compound; symmetry; case; method; remark; result; observed
MgCdF4; Cmmm; +3% biaxial strain in the (010) plane; PBEsol; -; "energy relative to the unstrained cell 15.26 meV/atom; mean in-plane stress, positive in tension 6.254 GPa"; -
PdAu2In3; Cmmm; -3% biaxial strain in the (100) plane; r2SCAN; -; "density of states within about 0.4 eV of the Fermi level 0.350 states/eV per atom; mean in-plane stress, positive in tension -3.724 GPa"; -
ZrGeO4; Pmn21; +3% biaxial strain in the (100) plane; HSE06@PBE; -; calculated smallest direct gap 3.475 eV; -
A15 Mo3Ir; -; biaxially strained by +1.2% in the (001) plane; MACE-MPA-0 (machine-learned potential); -; "energy relative to the unstrained cell 5.331 meV/atom; mean in-plane stress, positive in tension 4.507 GPa"; -
rhombohedral Mg4Zn3O7; R3m, rhombohedral; at a pressure of 4 GPa; PBEsol+D3; -; mean electron effective mass 0.31 m_e; -
Ba2PbTiO6; Pmm2; -3.6% uniaxial strain along [100]; PBE0; -; calculated smallest direct gap 2.760 eV; -
rock-salt CaS; Fm-3m; at 3 GPa; GW (G0W0@LDA); -; calculated smallest direct gap 4.978 eV; CaS (NaCl type, Fm-3m) at ambient pressure: smallest direct gap 5.34 eV (single crystal, 2 K, direct gap at X point)
tetragonal Ga2NAs; P-4m2, tetragonal; under +3.38% shear between [100] and [001]; HSE06; -; calculated band gap 0.00 eV; -
monoclinic ordered Sc0.25Al0.25In0.5N; P2/m, monoclinic; biaxially strained by +2% in the (001) plane; PBE; without LO-TO splitting; highest zone-center phonon frequency 590 cm-1; -
Fe2Ni; C2/m; +0.5% biaxial strain in the (001) plane; MACE-MPA-0 (machine-learned potential); -; volume 11.6 Å³/atom; -
trigonal ordered Hg0.5Zn0.5S; P3m1, trigonal; -; PBE; without LO-TO splitting; highest zone-center phonon frequency 307 cm-1; -
monoclinic CoPd3Si4; Pm, monoclinic; biaxially strained by +2.4% in the (001) plane; r2SCAN+rVV10; -; density of states at the Fermi level 0.249 states/eV per atom; -
Si5Ge3; P-43m; at 1 GPa; r2SCAN; -; lowest optical phonon at the zone centre (negative if imaginary) 107.1 cm⁻¹; -
cubic Cu3GaN; Pm-3m, cubic; at a pressure of 5 GPa; PBEsol; -; density of states within about 0.2 eV of the Fermi level 0.365 states/eV per atom; -
ilmenite-type MnNiO3; -; (11-20) in-plane biaxial strain of -2.4%, no out-of-plane cell relaxation; PBEsol; doubtful; mean electron effective mass 2.86 m_e; -
CdI2; -; 2D form; WC; -; mean electron effective mass 0.49 m_e; -